With MACE-MPA-0 (machine-learned potential), we obtain for a Ni dopant on a Co site in cubic TiCo4Pt [No. 216] (site fraction 1/16) a substitution energy of -0.09 eV.

Calculations on a Cu dopant on an Ir site in D019 WIr3 (site fraction 1/18) with PBEsol yield a substitution energy of 1.13 eV.

With r2SCAN+D3(BJ), we obtain for the (11-20) surface of Cd2In2O5 [R3m] (3.5 Å film) an ionization energy of 5.92 eV.

Calculations on trigonal RaMgPH [No. 156] with PBEsol yield a hole eff. mass (directional harmonic avg.) of 0.664 m0.

Calculations on Ca2Pd4SnGe3 [C222] with mBEEF yield an average DOS within approximately ±0.4 eV of the Fermi level of 0.438 states/eV per atom.

Calculations on hexagonal PbSiGe3O9 [No. 188] with BEEF-vdW (remark: doubtful: it includes the strain energy of another functional's geometry) yield an enthalpy of mixing ΔH_mix from the P-6c2 end members PbSi4O9 and PbGe4O9 of 40.35 meV/atom.

With r2SCAN-L, we obtain for the (0001) surface plane of hexagonal In2Se [No. 194] (5.6 Å thick film) (remark: doubtful: it includes the strain energy of another functional's geometry) a surface energy γ of 0.12 J/m^2.

With Hartree-Fock, we obtain for a neutral H vacancy in trigonal K2NaRhH6 [No. 164] (30-atom host supercell) a M_tot per cell of 1 μB and a highest spin moment of any atom of 0.352 μB.

Calculations on tetragonal Ti2WP2 [No. 127] with HSE06 yield a calculated E_gap of 0.00 eV.

With r2SCAN+rVV10, we obtain for a free-standing 2D crystal of triclinic CoSb2O3Br2 [No. 2] (number of layers: 2) (remark: not the ground state) a hole eff. mass (directional harmonic avg.) of 1.434 m0 and a highest spin moment of any atom of 2.546 μB.

Calculations on a neutral Si antisite on the Ge site in rhombohedral SnGe3Si2N8 [No. 166] (56-atom host supercell) with optB88-vdW yield a calculated largest energy gap near the Fermi level of 1.270 eV and a calculated energy of the lowest unoccupied state relative to the highest occupied state of 1.270 eV.

With r2SCAN, we obtain for Al3Ga2P5 [Imm2] a bulk modulus K of 90 GPa.

Calculations on a Pt dopant on an Au site in hexagonal NbAu2 [No. 191] (5.56% Pt substitution) with r2SCAN+SOC yield an average DOS within approximately ±0.4 eV of the Fermi level of 0.319 states/eV per atom.

With TASK, we obtain for a neutral Sn antisite on the Pt site in orthorhombic PtSnS [No. 29] (24-atom host supercell) a calculated largest energy gap near the Fermi level of 0.260 eV and a calculated energy of the lowest unoccupied state relative to the highest occupied state of 0.260 eV.

Calculations on F substituting for S in NbS [P-3m1] (1 in 18) with TM (remark: doubtful: it includes the strain energy of another functional's geometry) yield a substitution energy of -0.36 eV.

With PBEsol, we obtain for trigonal MgZn3Se3Te [No. 156] a volume per atom of 24.7 Å³/atom.

Calculations on a neutral B vacancy in tetragonal Cr5B2Ge [No. 140] (32-atom host supercell) with r2SCAN yield an average displacement of first-nearest-neighbor atoms away from the defect site of -0.040 angstrom and a maximum host-atom displacement Δr_max of 0.105 angstrom.

With HSE06, we obtain for a neutral Ge antisite on the Si site (next to 3 Ge and 1 Si) in tetragonal ordered Ge0.375Si0.625 [No. 121] (64-atom host supercell) a calculated largest energy gap near the Fermi level of 1.105 eV and a calculated energy of the lowest unoccupied state relative to the highest occupied state of 1.105 eV.

Calculations on a Pb dopant on a Sb site (site 4 of 5) in monoclinic BeSb2 [No. 15] (2.08% Pb substitution) with HSE06 (remark: doubtful) yield a calculated largest energy gap near the Fermi level of 0.479 eV and a calculated energy of the lowest unoccupied state relative to the highest occupied state of 0.000 eV.

With r2SCAN, we obtain for orthorhombic Ca2Ni6Cu3Ag [No. 44] a heat of formation of -0.05 eV/atom.

With PBEsol, we obtain for trigonal Ca2MgAg3 [No. 164] a bulk modulus K of 49 GPa.

Calculations on the (10-10) surface plane of hexagonal Ir2B3 [No. 194] (5.4 Å thick film) with PBEsol yield an average DOS within approximately ±0.2 eV of the Fermi level of 0.174 states/eV per atom.

Calculations on Mg substituting for Zn (11-fold site) in LaPt4Zn6 [P-6m2] (1 in 18) with HSE06 (remark: doubtful: it includes the strain energy of another functional's geometry) yield a substitution energy of -0.42 eV.

With SOGGA11, we obtain for Cu2CrSiSe4 [Fmm2] a net spin moment of 0.50 μ_B/atom.